According to DFT (PBEsol), a (010)-oriented monoclinic Sn2SiGe3 surface in Cm (6.3 Å film, hydrogen-capped) has a surface energy γ relative to the bulk crystal and gas-phase H2 of 0.358 J m-2.